| Compound | Space group | Functional | Computed lowest direct band-gap energy E_dir [eV] |
|---|---|---|---|
| As1 S1 Si1 | P-1, triclinic | HSE06+D3 | 2.653 |
| Ag2TeS3 | Cc | DFT-HSE06 | 1.867 |